Si in Fd-3m, No. 227, ordered alloy with B substituting for 1 of 16 Si atoms, electrically neutral F-43m cell of Si15B, shear loading along [11-2] on (111), fully relaxed apart from the imposed shear by DFT-r2SCAN -> Si–Si distance for the most elongated Si–Si neighbor pair under 38.5% shear strain 2.594 Å, Si–Si distance for the most elongated Si–Si neighbor pair under 42% shear strain 3.644 Å